{"compound": "InGa5Sb6", "space_group": "R3", "system": "Se substituting for Sb (site 4 of 4), 1 in 24", "method": "PBEsol+D3(BJ)", "remark": "doubtful: it includes the strain energy of another functional's geometry", "substitution energy [eV]": 0.08}
{"compound": "(0001)-oriented bismuth surface", "space_group": "P6_3/mmc", "system": "10.4 Å film", "method": "DFT (r2SCAN)", "surface energy [J/m2]": 0.29, "measured": "Bi (phase not stated): mean surface energy = 0.501 J/m² (509 to 518 K)"}
{"compound": "(010)-oriented V5Ru6Zn surface", "space_group": "Cmmm", "system": "6.3 Å film", "method": "DFT (PBEsol)", "work function [eV]": 5.03}
{"compound": "TiPdIn", "space_group": "P-62m", "method": "hybrid DFT (HSE06)", "elastic constant C33 [GPa]": 164.5, "elastic constant C44 [GPa]": 49.68, "Poisson's ratio (Hill average)": 0.333, "longitudinal speed of sound in a polycrystal [km/s]": 4.844, "transverse speed of sound in a polycrystal [km/s]": 2.426, "elastic Debye temperature [K]": 313.6}
{"compound": "scheelite-type BaWO4", "space_group": "I41/a", "system": "Na substituting for W, 1 in 8", "method": "r²SCANh", "calculated widest gap near the Fermi level [eV]": 2.240, "calculated gap between filled and empty levels [eV]": 0.000, "net spin moment of the cell [μB]": 5, "largest spin moment on one atom [μB]": 0.894}
{"compound": "MgSc5Se6", "space_group": "C2/m", "method": "hybrid DFT (HSE06)", "density of states within about 0.4 eV of the Fermi level [states/eV per atom]": 0.429}
{"compound": "MgAgCl3", "space_group": "R-3", "method": "r²SCAN+D4", "calculated widest gap near the Fermi level [eV]": 3.656, "calculated gap between filled and empty levels [eV]": 3.656}
{"compound": "Ti6GaSi", "space_group": "P-6m2", "system": "neutral Ga on the Ti site (site 1 of 2), 24-atom cell", "method": "r²SCAN-L", "density of states within about 0.4 eV of the Fermi level [states/eV per atom]": 0.964}
{"compound": "niobium monoselenide", "space_group": "P-6m2", "method": "WC", "density of states within about 0.4 eV of the Fermi level [states/eV per atom]": 0.697}
{"compound": "NiAl2", "space_group": "C2/m", "system": "(100) surface, 12.8 Å film", "method": "EAM (force field)", "surface energy [J/m2]": 1.26}
{"compound": "ScFe4P2", "space_group": "P4_2/mnm", "system": "Fe-site Pt, 1 in 16", "method": "r²SCAN+rVV10", "remark": "doubtful: it includes the strain energy of another functional's geometry", "substitution energy [eV]": -0.37}
{"compound": "(100)-oriented Na2Tl3Br5 surface", "space_group": "C2/m", "system": "12.7 Å film", "method": "r²SCAN+SOC", "remark": "doubtful: it includes the strain energy of another functional's geometry", "surface energy [J/m2]": 0.20}